Calculated properties

According to r²SCAN, the (102) facet of LiCu$_{2}$AsS$_{4}$ in I$\bar{4}$ (remark: may be polar) has a surface energy of 0.44 J/m².
At the r²SCAN+rVV10 level, the (010) facet of diphosphorus triselenide in P2$_{1}$/c shows a surface energy of 0.16 J/m².
According to r²SCAN, the (100) surface of MgBeTe2 in Pna21 has a surface energy of 0.34 J/m².
According to r²SCAN, the (111) facet of Ti$_{2}$AlGeSi$_{2}$ in Amm2 has a surface energy of 1.68 J/m².
According to r²SCAN+rVV10, the (111) facet of Na$_{2}$MgCl$_{4}$ in Fd$\bar{3}$m has a surface energy of 0.45 J/m².
According to r²SCAN, the (0001) surface of Al3BC in P3m1 has a surface energy of 0.54 J/m².
According to r²SCAN, the (10-13) surface of RhB in P63/mmc has a surface energy of 2.15 J/m².
At the r²SCAN level, the (10$\bar{1}$1) facet of Mn$_{2}$FeN$_{3}$ in P$\bar{3}$m1 shows a surface energy of 1.33 J/m².
At the r²SCAN level, the (10-1) surface of LiTa4Os5 in C2/m shows a surface energy of 3.11 J/m².
At the r²SCAN level, the (310) surface of Dy12Ti2Si10O41 in C2/m shows a surface energy of 1.17 J/m².
According to r²SCAN, the (111) facet of SrLaNiCu$_{2}$ in Cmcm (spin-paired calculation) has a surface energy of 0.79 J/m².
At the r²SCAN level, the ($\bar{1}$11) facet of Cs$_{24}$Sn$_{7}$Sb$_{2}$Te$_{23}$ in P1 shows a surface energy of 0.18 J/m².
At the r²SCAN level, the (100) facet of AcWO$_{4}$Cl in P2$_{1}$/c shows a surface energy of 0.45 J/m².
According to r²SCAN, the (210) facet of LiRh$_{2}$Al in Fm$\bar{3}$m has a surface energy of 2.04 J/m².
According to r²SCAN, the (001) facet of K$_{7}$AgSi$_{4}$O$_{12}$ in Pm has a surface energy of 0.27 J/m².
At the r²SCAN level, the (001) facet of K$_{3}$CaHP$_{2}$O$_{8}$ in C2/m shows a surface energy of 0.47 J/m².
According to r²SCAN+rVV10, the (101) surface of MgRhSb in Pnma has a surface energy of 1.09 J/m².
At the r²SCAN+rVV10 level, the (110) facet of Sc$_{2}$CrZrGe$_{4}$Se$_{12}$ in C2 (remark: perhaps lowered by a distortion) shows a surface energy of 0.34 J/m².
At the r²SCAN level, the (111) facet of Be$_{3}$Al$_{4}$O$_{9}$ in P$\bar{1}$ shows a surface energy of 1.58 J/m².
According to r²SCAN, the (10-10) surface of NdAl3C3 in P63/mmc has a surface energy of 1.55 J/m².
At the r²SCAN level, the (112) facet of copper aluminum ditelluride in I$\bar{4}$2d (remark: may be polar) shows a surface energy of 0.52 J/m².
At the r²SCAN level, the (001) facet of TiNi$_{15}$Si$_{4}$ in P4/mmm (spin-paired calculation) shows a surface energy of 2.60 J/m².
According to r²SCAN+rVV10, the (110) facet of Sr$_{2}$NbO$_{4}$ in I4/mmm has a surface energy of 1.16 J/m².
At the r²SCAN level, the (211) facet of RbWO$_{3}$ in Pm$\bar{3}$m shows a surface energy of 0.85 J/m².
At the r²SCAN level, the (210) surface of LuSc2WRu4 in P4/mmm shows a surface energy of 2.45 J/m².
According to PBEsol, the (21$\bar{3}$0) facet of AcSi$_{2}$ in P6/mmm has a surface energy of 0.85 J/m².
According to r²SCAN, the (0001) facet of δ-Ni$_{2}$Al$_{3}$ in P$\bar{3}$m1 (spin-paired calculation) has a surface energy of 1.86 J/m².
At the r²SCAN level, the (131) facet of Ca$_{3}$IrN in Cmcm shows a surface energy of 0.76 J/m².
At the r²SCAN level, the (21$\bar{3}$1) facet of Na$_{2}$Ba$_{3}$Ca$_{5}$B$_{6}$N$_{12}$ in R$\bar{3}$m (remark: may be polar) shows a surface energy of 0.99 J/m².
According to r²SCAN, the (1$\bar{2}$3) facet of Mg$_{11}$Cd$_{6}$Zn$_{12}$GeSe$_{30}$ in P1 has a surface energy of 0.42 J/m².
According to r²SCAN+rVV10, the (110) facet of Li$_{2}$H$_{4}$TeO$_{6}$ in C2/m has a surface energy of 0.23 J/m².
At the r²SCAN+rVV10 level, the (111) surface of LiWIn26P26 in F-43m shows a surface energy of 0.91 J/m².